First-principles data

Compound, Space group, Method, Shear modulus G [GPa], Tensile modulus [GPa]
InNb₂S₄, Imm2, r²SCAN+rVV10, 30, 74